{"formula": "ordered Hf0.5Zr0.5O2", "sg": "Pc", "case": "Mg-Sr pair (Mg(Hf)–Sr(Hf)), chemically ordered alloy", "xc": "r2SCAN meta-GGA", "remark": "the host may rearrange around Mg_Hf–Sr_Hf(-2)", "Eb (Mg(Hf)^-2 + Sr(Hf)^0 -> (Mg(Hf)-Sr(Hf))^-2, energy released on pairing) [eV]": 1.17}
{"formula": "ZrSiO4", "sg": "I41/amd", "case": "F on O's site next to N on O's site", "xc": "PBE0", "remark": "the host may rearrange around F_O–N_O(-2); the host may rearrange around F_O(-1)", "Eb (F(O)^-1 + N(O)^-1 -> (F(O)-N(O))^-2, energy released on pairing) [eV]": -0.19}
{"formula": "zinc blende Si0.5Ge0.5", "case": "P-O pair (P(Ge)–O(i)), chemically ordered alloy", "xc": "HSE06 hybrid DFT", "Eb (P(Ge)^+1 + O(i)^0 -> (P(Ge)-O(i))^+1, energy released on pairing) [eV]": 0.32, "Eb (P(Ge)^+1 + O(i)^0 + 2 e⁻ -> (P(Ge)-O(i))^-1, energy released on pairing) [eV]": 0.63}
{"formula": "3C-SiC", "sg": "F-43m", "case": "Al on Si's site next to interstitial H", "xc": "HSE06 hybrid DFT", "Eb (EF at midgap, energy released on pairing) [eV]": 1.20, "Eb (EF at the CBM, energy released on pairing) [eV]": 0.23}
{"formula": "β-Ga2O3", "sg": "C2/m", "case": "C on O's site next to N on O's site", "xc": "HSE06 hybrid DFT", "remark": "C_O–N_O(+4) may not be converged; the host may rearrange around C_O–N_O(+4); C_O(+5) may not be converged", "Eb (Fermi level at the host's own trapped hole's level, energy released on pairing) [eV]": -3.24}
{"formula": "α-Al2O3", "sg": "R-3c", "case": "C on O's site next to C on O's site", "xc": "HSE06 hybrid DFT", "remark": "a level of C_O–C_O may be missing", "Eb (C(O)^0 + C(O)^+2 -> (C(O)-C(O))^+2, energy released on pairing) [eV]": 5.72, "Eb (C(O)^0 + C(O)^+1 -> (C(O)-C(O))^+1, energy released on pairing) [eV]": 4.99, "Eb (C(O)^0 + C(O)^0 -> (C(O)-C(O))^0, energy released on pairing) [eV]": 3.69, "Eb (C(O)^-1 + C(O)^0 -> (C(O)-C(O))^-1, energy released on pairing) [eV]": 2.65, "Eb (C(O)^-1 + C(O)^-1 -> (C(O)-C(O))^-2, energy released on pairing) [eV]": 1.11}
{"formula": "monoclinic ZrO2", "sg": "P21/c", "case": "C on O's site next to Ti on Zr's site", "xc": "HSE06 hybrid DFT", "remark": "the host may rearrange around C_O–Ti_Zr(+6); C_O–Ti_Zr(+6) may not be converged; C_O(+6) may not be converged; the host may rearrange around Ti_Zr(+2)", "Eb (Fermi level at the host's own trapped hole's level, energy released on pairing) [eV]": 0.45}
{"formula": "monoclinic HfO2", "sg": "P2_1/c", "case": "N-S pair (N(O)–S(O))", "xc": "HSE06 hybrid DFT", "remark": "the host may rearrange around N_O–S_O(+3); a level of N_O–S_O may be missing", "Eb (N(O)^+1 + S(O)^+2 -> (N(O)-S(O))^+3, energy released on pairing) [eV]": 2.15}